Computed values

r2SCAN run on Au4Cs7At (Cm) finished: partial DOS of Au 5d states at EF per eV and Au atom = 0.007, partial DOS of At 6p states at EF per eV and At atom = 0.079